bare W(110) surface, tris(methylcyclopentadienyl)yttrium adsorbed on a full inhibitor layer of aniline (bound by aniline → C6H6N* + ½ H2; 2.7 per nm²), at a gas pressure of 10 Pa, in a 1.48 nm² simulation cell; transition-state theory on r2SCAN+rVV10 (remark: not checked against measurements; with estimated vibrations); log10 θ_mol,eq (fractional, non-reactive) at 250 °C -4.7
amorphous HfO2 surface with an OH density of 6.7 nm⁻², reaction O-[C8H11O2Si]* + HfCp(NMe2)3 → O-Hf(C5H5)(NMe2)2* + [C8H11O2Si]NMe2* (HfCp(NMe2)3 = (cyclopentadienyl)tris(dimethylamido)hafnium) at a full inhibitor layer of trimethoxy(phenyl)silane (bound by SiPh(OMe)3 + H* → SiC8H11O2* + CH4O; 2.5 per nm²), less one molecule per cell,, 1.19 nm² supercell; r2SCAN+rVV10 (remark: not checked against measurements; a spectator ligand has slipped on or left its metal; one patch of a glass that a learned potential made; other bonds change too; the reference layer relaxed to a lower form); adsorbed-product state energy with respect to the isolated reactants 0.73 eV